Simulation summary

We ran r2SCAN on monoclinic GdB₁₂H₁₂ [No. 9] and found that its site-resolved magnetic moment (Gd) is 6.77 Bohr magnetons. We ran r2SCAN on tetragonal Co₄Cu [No. 87] and found that its site-resolved magnetic moment (Co) is 1.95 Bohr magnetons and its site-resolved magnetic moment (Cu) is 0.08 Bohr magnetons.